Calculated properties

| crystal | system | functional | remark | result |
|---|---|---|---|---|
| aqueous oxidation of the Si-Si bond of Si(OH)3-SiH2BH3⁻ (a cluster model of boron-doped silicon) by HO2⁻ | stepwise oxidation mechanism, 3 additional explicit waters, etchant concentration 1 mol/L | B3LYP-D4/C-PCM | this method missed its lab check; continuum solvation is poor at so high a charge | Gibbs energy change at 25 °C on going from the structure at the foot of the ωB97M-V barrier to the one at its top 45.5 kJ/mol |
| H-covered Ge(110) with one adatom bound to each topmost Ge | etch step (*Ge)(*GeH)2Ge• + CH3F(g) → (*Ge)(*GeH)2GeF + CH3(g) (the dangling bond taking F from CH3F), 1.36 nm² surface cell | HSE06-D3(BJ)//r²SCAN+rVV10 with a CCSD(T) cluster correction | this method missed its lab check on barriers; semilocal DFT tends to lower or remove radicals' barriers | activation energy Ea with respect to the adsorbed reactant state 1.35 eV; transition-state energy relative to the separated reactants 1.20 eV; activation energy of the reverse reaction starting from the adsorbed products 1.33 eV; overall energy barrier (largest increase from any state to a subsequent one, including desorption) 1.35 eV |
| Si(110), with one F on each top Si atom | etch step F2(g) → F (on the site's own Si and its neighbour Si) + F (on the site's own Si), with the surface's Si-Si (the named bond) parted (the first reaction of F2 near the Si-Si chain bond of (*Si)(*SiF)SiF2; once the site has reacted with 1 F2), 1.25 nm² cell | HSE06-D3(BJ)//r²SCAN+rVV10 | not checked against measurements | ΔE_ads prior to reaction (< 0 when bound) -0.06 eV; E_rxn (product minus isolated reactants) -6.91 eV |
| B_Si substitution at a Si dangling bond backed by two C and one N, near the interface of nitridated SiO₂ on 4H-SiC(112̄0) | 0.7 Å deep in the 4H-SiC, measured from interface 2 | HSE06 hybrid DFT | one site in one model | total spin magnetization in charge state -1 1 Bohr magnetons; B–N bond length, the shortest bond of the B atom, in charge state -1 1.566 Å; IAO-based partial atomic charge on B at total charge -1 0.04 e; maximum Hirshfeld spin moment on a single atom (B), charge state -1 0.28 Bohr magnetons |
| alpha-quartz silica | C-Li pair (C_{O}–Liᵢ), overall spin moment 2 μB when the defect charge is +1, 1 μB when it is 0, metastable arrangement when it is +1 | r2SCAN meta-GGA | the pair isn't bound at some charges | mass-weighted lattice relaxation ΔQ between the +1 and 0 charge states 1.89 amu^½ Å; largest single-atom relaxation between charge states +1 and 0 0.20 Å |
| hydrogenated amorphous SiCN with 21 atomic percent hydrogen (simulated as Si₄₆N₃₂C₂₆H₂₈) | reaction Si-C + H2 → Si-H + H-C of one molecule with one Si-C bond, scission of a representative 1.9 Å bond, with 3 N and 1 C around the attacked silicon and 1 H and 3 Si around the leaving carbon, whose other bonds lie 87°, 123° and 136° from it | r²SCAN+rVV10 | this method missed its lab check on reaction energies; the glass is a bond-switching model; this glass's gap and easiest reactions may be those of defects | ΔrE relative to the infinitely separated molecule and glass, negative if exoergic 2.09 eV |
| reaction SiH3N(CH3)2* → N(CH3)2* + SiH3* on Si-terminated IrSi(011) (axes b < a < c) precovered with 5.1 F per nm² | surface cell area 1.57 nm² | optB88-vdW//rev-vdW-DF2 | the same calculation in rev-vdW-DF2 missed its lab check on clean surfaces' barriers; it may split as it lands; the surface itself rearranges; only an estimate, as no saddle converged | intrinsic activation energy of the surface step, from the adsorbed reactant 0.95 eV |
| otherwise clean GaAs(110) | reaction SH* → S* + H* (decomposition of an adsorbed fragment; the group's H moves to a surface As atom that is bonded to its site) at two bonded surface atoms (Ga-SH and As-H), 1.35 nm² cell | transition-state theory on rev-vdW-DF2//r²SCAN+rVV10 | r2SCAN+rVV10 missed its lab check on barriers | common logarithm of the reaction rate constant over the barrier (s⁻¹) at T = 400 °C -0.6; common logarithm of the reaction rate constant over the barrier (s⁻¹) at T = 550 °C 1.8; common logarithm of the reaction rate constant over the barrier (s⁻¹) at T = 700 °C 3.5 |
| wurtzite AlN with Ga on 12.5% of the cation sites and Y on 12.5% of the cation sites | stress-free, one quasi-random Al36Ga6Y6N48 cell, uniform polarization reversal through the layered hexagonal structure | r²SCAN+rVV10 | - | volume per cation at the transition state 21.50 Å^3; axial ratio c/a at the transition state 1.280; calculated bandgap energy (at the transition state) 2.9 eV |
| zircon-type hafnium silicate | N-Ti pair (N_{O}–Ti_{Hf}), charge 0, spin 1/2, about Cs symmetry, nucleus: O with 1 Si at 1.63 Å and 2 Hf at 2.11 to 2.28 Å, 2.86 Å from the atom with the most spin, mean of 2 alike | r²SCAN on HSE06 geometries | in a test radical the isotropic part was over 25% off the all-electron value | a_iso(¹⁷O) -7.14 MHz; anisotropic ¹⁷O hyperfine coupling constant b (A∥ = a + 2b) -3.58 MHz |
| HfO₂, polar orthorhombic Pca21 structure, O sublattice 3.12% vacant with no charge compensation | Hf₃₂O₆₂ supercell of a (111) film at +2% biaxial strain, uniform switching path through the tetragonal structure | HSE06 on r²SCAN+rVV10 geometries | not checked against measurements; the tetragonal structure is distorted | polarization switching barrier 65.5 meV per formula unit |
| amorphous In-Ga-Zn oxide (In:Ga:Zn = 1:2:1) | Zn atom (bonded to 4 O; 3.91 Å from the defect) at interstitial H (charge -1; as H on metal; nearest metals Ga at 1.6 Å, Ga at 1.8 Å, Ga at 2.8 Å, In at 3.0 Å and Ga at 3.2 Å) | LAK on r²SCAN geometries | such values missed their lab check; a learned potential made the glass; usually not the lowest form at this charge | ⁶⁷Zn quadrupolar coupling constant C_Q -18.1 MHz |